When infinite-layer SrCuO2 (space group P4/mmm) is calculated with r2SCAN, the mean on-site interatomic force constant (IFC) for Sr is 128 N/m, the mean on-site interatomic force constant (IFC) for Cu is 198 N/m and the mean on-site interatomic force constant (IFC) for O is 125 N/m.
We ran r²SCAN+rVV10 on AsSeI (space group #14) and found that its mean on-site interatomic force constant (IFC) for As is 120 N/m, its mean on-site interatomic force constant (IFC) for Se is 116 N/m and its mean on-site interatomic force constant (IFC) for I is 50 N/m.
When Y₃BiRu₄O₁₄ (space group #166) is calculated with r2SCAN, the mean on-site interatomic force constant (IFC) for Y is 184 N/m, the mean on-site interatomic force constant (IFC) for Bi is 170 N/m, the mean on-site interatomic force constant (IFC) for Ru is 436 N/m and the mean on-site interatomic force constant (IFC) for O is 192 N/m.
We ran r²SCAN+U on K₂Ni₃F₈ (space group #12) and found that its mean on-site interatomic force constant (IFC) for K is 54 N/m, its mean on-site interatomic force constant (IFC) for Ni is 235 N/m and its mean on-site interatomic force constant (IFC) for F is 110 N/m.
When MoO2Cl2·H2O (space group Pmn21) is calculated with r²SCAN+rVV10, the mean on-site interatomic force constant (IFC) for Mo is 704 N/m, the mean on-site interatomic force constant (IFC) for O is 404 N/m, the mean on-site interatomic force constant (IFC) for H is 282 N/m and the mean on-site interatomic force constant (IFC) for Cl is 94 N/m.
When Rb₂Sn(IO₃)₆ (space group #148) is calculated with r2SCAN, the mean on-site interatomic force constant (IFC) for Rb is 38 N/m, the mean on-site interatomic force constant (IFC) for Sn is 405 N/m, the mean on-site interatomic force constant (IFC) for I is 589 N/m and the mean on-site interatomic force constant (IFC) for O is 216 N/m.
When BiInTeO₆ (space group #163) is calculated with r2SCAN, the mean on-site interatomic force constant (IFC) for Bi is 135 N/m, the mean on-site interatomic force constant (IFC) for In is 287 N/m, the mean on-site interatomic force constant (IFC) for Te is 696 N/m and the mean on-site interatomic force constant (IFC) for O is 200 N/m.
We ran r²SCAN+rVV10 on Cd₃Te₂S (space group #156) and found that its mean on-site interatomic force constant (IFC) for Cd is 81 N/m, its mean on-site interatomic force constant (IFC) for Te is 117 N/m and its mean on-site interatomic force constant (IFC) for S is 95 N/m.
When Sr₂MnWO₆ (space group #14) is calculated with r²SCAN+U, the mean on-site interatomic force constant (IFC) for Sr is 105 N/m, the mean on-site interatomic force constant (IFC) for Mn is 142 N/m, the mean on-site interatomic force constant (IFC) for W is 609 N/m and the mean on-site interatomic force constant (IFC) for O is 191 N/m.
When CrSb₂S₆ (space group #12) is calculated with r²SCAN+rVV10, the mean on-site interatomic force constant (IFC) for Cr is 191 N/m, the mean on-site interatomic force constant (IFC) for Sb is 179 N/m and the mean on-site interatomic force constant (IFC) for S is 109 N/m.
When monoclinic lanthanum dititanate is calculated with r2SCAN, the mean on-site interatomic force constant (IFC) for La is 180 N/m, the mean on-site interatomic force constant (IFC) for Ti is 376 N/m and the mean on-site interatomic force constant (IFC) for O is 183 N/m.
When Li₂SnTeO₆ (space group #34) is calculated with r2SCAN, the mean on-site interatomic force constant (IFC) for Li is 52 N/m, the mean on-site interatomic force constant (IFC) for Sn is 437 N/m, the mean on-site interatomic force constant (IFC) for Te is 753 N/m and the mean on-site interatomic force constant (IFC) for O is 240 N/m.
We ran r²SCAN+rVV10 on ordered GeSe₀.₅S₀.₅ (space group #26) and found that its mean on-site interatomic force constant (IFC) for Ge is 96 N/m, its mean on-site interatomic force constant (IFC) for Se is 108 N/m and its mean on-site interatomic force constant (IFC) for S is 105 N/m.
When Hg₂CdTeSe₂ (space group #36) is calculated with r²SCAN+rVV10, the mean on-site interatomic force constant (IFC) for Hg is 64 N/m, the mean on-site interatomic force constant (IFC) for Cd is 81 N/m, the mean on-site interatomic force constant (IFC) for Te is 105 N/m and the mean on-site interatomic force constant (IFC) for Se is 108 N/m.
When BaHBr (space group P4/nmm) is calculated with r²SCAN+rVV10, the mean on-site interatomic force constant (IFC) for Ba is 78 N/m, the mean on-site interatomic force constant (IFC) for H is 37 N/m and the mean on-site interatomic force constant (IFC) for Br is 43 N/m.
When Cr₂TiO₅ (space group #63) is calculated with r²SCAN+U, the mean on-site interatomic force constant (IFC) for Cr is 367 N/m, the mean on-site interatomic force constant (IFC) for Ti is 358 N/m and the mean on-site interatomic force constant (IFC) for O is 240 N/m.
We ran r2SCAN on DyCu4Al8 (space group I4/mmm) and found that its mean on-site interatomic force constant (IFC) for Dy is 131 N/m, its mean on-site interatomic force constant (IFC) for Cu is 98 N/m and its mean on-site interatomic force constant (IFC) for Al is 119 N/m.
We ran r²SCAN+U on Na₂Ni₃(PO₄)₂(OH)₂ (space group #12) and found that its mean on-site interatomic force constant (IFC) for Na is 31 N/m, its mean on-site interatomic force constant (IFC) for Ni is 230 N/m, its mean on-site interatomic force constant (IFC) for H is 261 N/m, its mean on-site interatomic force constant (IFC) for P is 966 N/m and its mean on-site interatomic force constant (IFC) for O is 343 N/m.
When CrW₂Se₂S₄ (space group #160) is calculated with r²SCAN+rVV10, the mean on-site interatomic force constant (IFC) for Cr is 235 N/m, the mean on-site interatomic force constant (IFC) for W is 431 N/m, the mean on-site interatomic force constant (IFC) for Se is 149 N/m and the mean on-site interatomic force constant (IFC) for S is 222 N/m.
We ran r²SCAN+U on CoGa(BO3)2 (space group R-3) and found that its mean on-site interatomic force constant (IFC) for Co is 477 N/m, its mean on-site interatomic force constant (IFC) for Ga is 254 N/m, its mean on-site interatomic force constant (IFC) for B is 621 N/m and its mean on-site interatomic force constant (IFC) for O is 387 N/m.
When V₄SiSe₄S₄ (space group #216) is calculated with r2SCAN, the mean on-site interatomic force constant (IFC) for V is 188 N/m, the mean on-site interatomic force constant (IFC) for Si is 210 N/m, the mean on-site interatomic force constant (IFC) for Se is 133 N/m and the mean on-site interatomic force constant (IFC) for S is 160 N/m.
When MnAu₂ (space group #139) is calculated with r2SCAN, the mean on-site interatomic force constant (IFC) for Mn is 97 N/m and the mean on-site interatomic force constant (IFC) for Au is 104 N/m.
We ran r2SCAN on Ga₂GeO₅ (space group #58) and found that its mean on-site interatomic force constant (IFC) for Ga is 301 N/m, its mean on-site interatomic force constant (IFC) for Ge is 597 N/m and its mean on-site interatomic force constant (IFC) for O is 282 N/m.
When MgV4O9 (space group P4/n) is calculated with r²SCAN+U, the mean on-site interatomic force constant (IFC) for Mg is 62 N/m, the mean on-site interatomic force constant (IFC) for V is 570 N/m and the mean on-site interatomic force constant (IFC) for O is 252 N/m.
We ran r²SCAN+U on Ga₂V₄O₉ (space group #15) and found that its mean on-site interatomic force constant (IFC) for Ga is 250 N/m, its mean on-site interatomic force constant (IFC) for V is 301 N/m and its mean on-site interatomic force constant (IFC) for O is 214 N/m.
When LiAsSe2 (space group Cc) is calculated with r2SCAN, the mean on-site interatomic force constant (IFC) for Li is 17 N/m, the mean on-site interatomic force constant (IFC) for As is 146 N/m and the mean on-site interatomic force constant (IFC) for Se is 92 N/m.
We ran r²SCAN+U on Sm₂MnTiO₆ (space group #14) and found that its mean on-site interatomic force constant (IFC) for Sm is 213 N/m, its mean on-site interatomic force constant (IFC) for Mn is 156 N/m, its mean on-site interatomic force constant (IFC) for Ti is 332 N/m and its mean on-site interatomic force constant (IFC) for O is 170 N/m.
When LaNbO4 (space group P2/c) is calculated with r2SCAN, the mean on-site interatomic force constant (IFC) for La is 199 N/m, the mean on-site interatomic force constant (IFC) for Nb is 544 N/m and the mean on-site interatomic force constant (IFC) for O is 197 N/m.
When SrNiSi₃ (space group #107) is calculated with r2SCAN, the mean on-site interatomic force constant (IFC) for Sr is 116 N/m, the mean on-site interatomic force constant (IFC) for Ni is 154 N/m and the mean on-site interatomic force constant (IFC) for Si is 114 N/m.
We ran r²SCAN+rVV10 on Hg₃BeSe₄ (space group #121) and found that its mean on-site interatomic force constant (IFC) for Hg is 69 N/m, its mean on-site interatomic force constant (IFC) for Be is 102 N/m and its mean on-site interatomic force constant (IFC) for Se is 123 N/m.
When ZnMn₂SnO₆ (space group #146) is calculated with r²SCAN+U, the mean on-site interatomic force constant (IFC) for Zn is 115 N/m, the mean on-site interatomic force constant (IFC) for Mn is 290 N/m, the mean on-site interatomic force constant (IFC) for Sn is 416 N/m and the mean on-site interatomic force constant (IFC) for O is 193 N/m.
When C₁₀H₁₈N₂O₆Zn₂ (space group #14) is calculated with r²SCAN+rVV10, the mean on-site interatomic force constant (IFC) for N is 656 N/m, the mean on-site interatomic force constant (IFC) for H is 229 N/m, the mean on-site interatomic force constant (IFC) for Zn is 201 N/m, the mean on-site interatomic force constant (IFC) for C is 829 N/m and the mean on-site interatomic force constant (IFC) for O is 403 N/m.